Calculated properties

r2SCAN meta-GGA gives ruthenium(IV) oxide (P4_2/mnm) (rutile-type, tension parallel to [100] (other stress components fully relaxed)) (remark: run without spin, though a magnetic state lies lower at the highest stress; past the first instability in r2SCAN) a true tensile stress σ at ε = 32.5% of 44.7 GPa.

DFT (PBEsol) predicts that Ga_Ta at a ⟨100⟩-type edge dislocation in tantalum (Im-3m) (b = ⟨100⟩, ξ ∥ ⟨011⟩, (011) glide plane, defect repeated periodically every 9.3 Å along the line) has a dNN(Ga) at the dislocation core of 2.65 Å, a net charge of Ga at the dislocation core from Löwdin population analysis of -0.78 e, a separation between the most favourable binding site and the centre of the dislocation core of 1.3 Å and an excess Voronoi volume of its most stable site in the clean dislocation core of -9.6 %.